Computed values

the vapor-phase oxidative addition (OA) step Ir(CH₂CHCH₂)(CO)₃ + CH₃CH₂I → Ir(CH₂CHCH₂)(C₂H₅)I(CO)₃ was studied in transition-state theory with Eckart tunneling on r2SCAN-D4//ωB97X-D3(BJ) (remark: the same calculation in ωB97M-V missed its lab check on rates; may be far slower at low pressure; backside and radical paths weren't searched), where its log10(k_∞/cm³ molecule⁻¹ s⁻¹) at 100 °C equals -36.4, its log10(k_∞/cm³ molecule⁻¹ s⁻¹) at 200 °C equals -31.9, its log10(k_∞/cm³ molecule⁻¹ s⁻¹) at 300 °C equals -28.9 and its log10(k_∞/cm³ molecule⁻¹ s⁻¹) at 400 °C equals -26.8.
Within r2SCAN, an In atom (neighbours O at 2.08, 2.11, 2.12, 2.13 and 2.17 Å; nearest metal Zn at 2.96 Å; 2.32 Å from the defect) at an O vacancy (charge +2; the missing O was bonded to 2 In and 1 Ga; nearest metals In at 2.0 Å, In at 2.3 Å, Ga at 2.5 Å, In at 3.1 Å and In at 3.4 Å) in a-In–Ga–Zn–O with cation ratio In:Ga:Zn = 2:1:1 (remark: such values missed their lab check, which had only other elements; a learned potential made the glass; includes a lasting rearrangement of the glass) is found to have a ¹¹⁵In C_Q of 257 MHz and an electric field gradient asymmetry parameter of 0.63.
Within rev-vdW-DF2, the reaction CH2CH* → CH2C* + H* on Rh(100) (remark: this method missed its lab check) is found to have an E_a from the adsorbed reactant of 0.43 eV.
Within r2SCAN, interstitial phosphorus in BN in F4̄3m, No. 216 (at the global minimum of its migration energy profile) (remark: a rival form or path lies close; not checked against measurements) is found to have a lowest principal value of the defect elastic dipole, q = +1, Fermi energy at the valence-band maximum (expansion positive) of 22.3 eV, an intermediate principal value of the elastic dipole tensor (positive = expansive) for charge state +1, Fermi level at the VBM of 36.7 eV and a highest principal component of the elastic dipole tensor, P_max (charge state +1, Fermi level at the valence band maximum, positive for expansion of the host) of 65.3 eV.
Within r2SCAN+rVV10, a freestanding (110)-oriented monoclinic Hf₀.₅Zr₀.₅O₂ (P21/c) thin film with a thickness of 8 cation layers (38 Å² surface cell with 1 × (3 O replaced with 2 N) on top and the same number on the bottom, alternating planes of Hf and Zr) (remark: not checked against measurements) is found to have a mean bond distance from O to its 2 nearest-neighbor cations at the surface where the vacuum level is lower of 2.07 angstrom, an average Bader charge of O bonded to 2 cations at the surface with the lower vacuum level of -1.38 e, a mean bond distance from O to its 3 nearest-neighbor cations at the surface where the vacuum level is lower of 2.12 angstrom and an average Bader charge of O bonded to 3 cations at the surface with the lower vacuum level of -1.32 e.
A Ru atom (in a molecule with no bond to the surface; bonded to 10 C) of intact adsorbed (2,4-dimethylpentadienyl)(ethylcyclopentadienyl)ruthenium on am-Al₂O₃ with a surface OH concentration of 7.2 per nm² (surface coverage 0.90 nm⁻²) was studied in r2SCAN ΔSCF on r2SCAN+rVV10 geometries (remark: its lab check passed, but had no case like this; one small patch, and a learned potential made the glass; the surface is metastable, as it has a lower form; its calibration, in a metal, may not carry over; less sure for a transition metal in a compound), where its E_B(Ru 3d5/2) (adsorbate-free surface E_vac = 0, calibrated to one experimental line) equals 285.41 eV.
A free-standing 0.99 nm diameter [100] nanowire of TaN (tantalum nitride) in Fm3̄m, No. 225 (32 atoms per unit cell, composition Ta₁₆N₁₆) was studied in PBEsol on rescaled r2SCAN geometries (remark: not checked against measurements), where its E − E_bulk per atom at 0 K equals 0.438 eV/atom and its effective surface energy γ_eff at 0 K (excess energy per nominal area) equals 1.65 J/m2.
Within PBEsol + non-self-consistent spin-orbit coupling on rescaled r2SCAN geometries, a free-standing 0.43 nm diameter [2-1-10] nanowire of Al-Ir compound Al₃Ir in P6₃/mmc, No. 194 (4 atoms per unit cell, composition Al₃Ir) (remark: run without spin, though it may be magnetic) is found to have a N(E_F) of 0.760 states/(eV atom).